DFT results

| Formula | Symmetry | Case | Theory | Remark | Result |
|---|---|---|---|---|---|
| Ga6PAs3Sb2 | Cm | S substituting for As (6-fold site), 16.7% S | DFT (PBEsol) | - | mean density of states in a window of roughly ±0.4 eV centred on E$_F$ 0.334 states/eV per atom |
| TaPt$_3$S$_8$ | - | atomically thin sheet | WC | doubtful: it includes the strain energy of another functional's geometry | E$_{form}$ -0.47 eV atom⁻¹ |
| ScIn$_2$GaO$_6$ | R3, rhombohedral | - | WC | - | E$_{form}$ -2.16 eV atom⁻¹ |
| RhCo$_4$ | Immm, orthorhombic | - | DFT (PBEsol) | - | E$_{form}$ 0.06 eV atom⁻¹ |
| geikielite (magnesium titanate) | - | (0001) slab, 4.6 Å thick film | DFT-LDA | - | E$_{vac}$ − E$_{VBM}$ 5.16 eV |
| ordered Ga$_{0.5}$Al$_{0.5}$P | R3m, rhombohedral | neutral $\mathrm{V_{Al}}$ defect, relative to the pure elements, supercell of 28 atoms | PBE+D3(BJ) | doubtful: it includes the strain energy of another functional's geometry | ΔE$_f$ 3.03 eV |
| Mg$_3$ZnSO$_3$ | Amm2, orthorhombic | - | mBJ | - | harmonic average of the effective mass of holes over crystal directions 0.684 mₑ |
| Sc$_2$F$_3$Br$_3$ | R3, rhombohedral | atomically thin sheet, 2 monolayers | PBE+D3(BJ) | doubtful | EA 3.18 eV |
| K$_4$Bi$_2$O$_5$ | Amm2, orthorhombic | - | MACE-MPA-0 (machine-learned potential) | - | E$_{form}$ -1.39 eV atom⁻¹ |
| Hf$_2$Ge$_3$SiN$_8$ | R-3m, rhombohedral | - | DFT-LDA | doubtful: it includes the strain energy of another functional's geometry | E$_{form}$ -1.04 eV atom⁻¹ |
| L12 TaCo$_3$ (111) surface | Pm-3m, cubic | 4.1 Å thick film | DFT (PBEsol) | - | surface energy σ 2.98 J/m² |
| Ga$_3$Te$_2$Se | Cm, monoclinic | atomically thin sheet, 1L | PBE+D3(BJ) | - | cleaving energy 0.32 J/m² |